First-principles data

| compound | symmetry | case | experiment | theory | remark | result |
|---|---|---|---|---|---|---|
| LiO4I | I41/a | - | - | PBE+D3(BJ) | - | hole mass (harmonic mean over directions) 3.191 m_e |
| chalcopyrite CuInS2 | I-42d | (110) surface, 7.9 Å film | CuInS2 (I-42d): ionisation energy 5.05 eV | r2SCAN meta-GGA | - | ionization energy 5.2 eV |
| ordered MgI1.25Br0.75 | Cm | - | - | r2SCAN+rVV10 | doubtful: it includes the strain energy of another functional's geometry | formation energy -1.6 eV/atom |
| VNbO4 | Cmmm | - | - | DFT (PBEsol) | - | volume 11 Å³/atom |